[r2SCAN ΔSCF on r2SCAN+rVV10 geometries] amorphous InGaZnO4 with 6.9 OH per nm², surface Ga atom (bonded to 4 O, and to O of the adsorbate; 2.3 Å below the adsorbate-free surface's top heavy atom) beside intact adsorbed MeOH, coverage 0.86 per nm² (remark: its lab check passed, but had no case like this; one small patch, and a learned potential made the glass; the surface is metastable, as it has a lower form; at best metastable, as a reacted form is lower): ΔEB(Ga 2p3/2) relative to the substrate line = 0.55 eV, initial-state contribution to the Ga 2p3/2 core-level shift relative to the substrate peak = 0.29 eV, final-state contribution to the Ga 2p3/2 core-level shift relative to the substrate peak = 0.26 eV